kagome V3KSb5, neutral Sb-site vacancy (3-fold site), calculated in a cell of 27 atoms | r2SCAN | average DOS within approximately ±0.4 eV of the Fermi level: 0.395 states/eV per atom
(11-20)-oriented rhombohedral Nb2TaC2 surface [R-3m, No. 166], 6.3 Å thick | HSE06 (remark: doubtful: it includes the strain energy of another functional's geometry) | surface formation energy: 3.52 J m⁻²
CoCu2Al3 [P3m1] | EAM (force field) (remark: doubtful: it relaxed to a cell whose proportions differ from the given one's by over 8%) | average volume per atom: 14.1 Å³ per atom
ScCr2Te4 [C2/m] | TM | net magnetization: 1.00 μB per atom
trigonal Ti3SiCN [P-3m1, No. 164], neutral B interstitial, calculated in a cell of 48 atoms | r²SCAN+rVV10 | average DOS within approximately ±0.4 eV of the Fermi level: 0.350 states/eV per atom
orthorhombic Cd6SSe5 [Cmmm, No. 65], neutral Cd-site vacancy (site 2 of 4), calculated in a cell of 24 atoms | r2SCAN | mean outward displacement of first-shell atoms from the defect site: 0.128 Å | maximum host-atom displacement: 0.186 Å
cubic Ag3Pt [Pm-3m, No. 221], Sb atom occupying an Ag lattice site, substituted fraction x = 1/24 | HSE06 | average DOS within approximately ±0.4 eV of the Fermi level: 0.213 states/eV per atom
(10-10)-oriented hexagonal Sn3Pd2PtY3 surface [P-62m, No. 189], 19.3 Å thick | BEEF-vdW (remark: doubtful: it includes the strain energy of another functional's geometry) | surface formation energy: 1.24 J m⁻²